DFT results

Q: What does r2SCAN give for V_Ni-mediated Zn_Ni diffusion in NiSi in Pnma (orthorhombic)?
A: The migration energy (Em) parallel to [0 1 0] is 2.40 eV, the highest saddle-point energy for solute jumps is 2.40 eV, the upper-bound migration barrier for 2D percolation within the (1 0 0) plane is 2.53 eV and the upper bound on the 3D migration barrier is 2.69 eV.

Q: What does r2SCAN give for migration of the gold interstitial in GaN (1+ charge state)?
A: The migration barrier within the (0 0 1) plane is 1.09 eV and the upper bound on the 3D migration barrier is 1.39 eV.

Q: What does RPA+ on HSE06's orbitals give for migration of the silver interstitial in ZrO₂ (monoclinic, 2+ charge state, unpaired electrons: 1) (remark: this method missed its lab check)?
A: The migration energy barrier for 3D percolation is 2.80 eV.

Q: What does r2SCAN give for migration of the manganese interstitial in SiC in P6₃mc (4H, 1+ charge state) (remark: The lowest form's or the saddle's largest moves, in the smaller cell and then in HSE06, add up to over 0.8 Å, so HSE06's value is less sure; At the highest saddle the closed shell isn't the lowest electronic state; If the spin changes on the way, to 2 unpaired electrons, the barrier in r2SCAN in the smaller cell could be as low as 3.01 eV; If the spin changes on the way, to 4 unpaired electrons, the barrier in r2SCAN could be as low as 2.41 eV; If the spin changes on the way, to 4 unpaired electrons, the barrier in HSE06 could be as low as 2.28 eV)?
A: The migration barrier within the (0 0 1) plane is 3.29 eV and the upper bound on the 3D migration barrier is 4.28 eV.

Q: What does RPA+ on r2SCAN's orbitals give for migration of the argon interstitial in GeO₂ (rutile, neutral charge state) (remark: this method missed its lab check)?
A: The energy barrier to migration along [0 0 1] is 0.18 eV.

Q: What does HSE06 on a learned potential's paths give for oxygen vacancy hopping in thoreaulite (SnTa₂O₆) (ion charge: -2, path: the easiest)?
A: The barrier height for migration is 1.13 eV.

Q: What does r2SCAN on a learned potential's paths give for ruthenium vacancy hopping in CoRu₇ in P6̄m2 (path: the easiest)?
A: The barrier height for migration is 1.92 eV.

Task: estimate the r2SCAN result for V_B-mediated Hf_B diffusion in BN in F4̄3m (zinc-blende, 2- charge state).
Answer: migration energy (Em) for three-dimensional transport 5.15 eV

Task: estimate the HSE06 result for V_B-mediated Mg_B diffusion in BAs in F4̄3m (zinc-blende, 4- charge state) (remark: The guest and the vacancy have formal charges of one sign, so they may repel, and be kept together only by the definition; The r2SCAN search in 216 sites also met a path whose top is at only about 3.3 eV; The program warned of excitonic_instability at the lowest form or on the highest hop, so an electronic state may not be the lowest; At the highest saddle the closed shell isn't the lowest electronic state; In r2SCAN a state with 2 unpaired electrons is lower at the lowest form or the saddle, and no path was calculated in it).
Answer: migration energy (Em) for three-dimensional transport 4.06 eV

Task: estimate the r2SCAN result for As migration by the interstitial mechanism in CaF2 in Fm-3m (fluorite-type, charge -1).
Answer: migration barrier within the (1 1 1) plane 0.17 eV and upper bound on the 3D migration barrier 0.40 eV

Q: What does HSE06 give for migration of the zinc interstitial in WS₂ in P6₃/mmc (bulk 2H, neutral charge state)?
A: The migration barrier within the (0 0 1) plane is 1.08 eV.

Task: estimate the CCSD(T) embedded in RPA+ result for migration of the helium interstitial in In₂O₃ (bixbyite, neutral charge state) (remark: this method missed its lab check).
Answer: migration energy barrier for 3D percolation 0.96 eV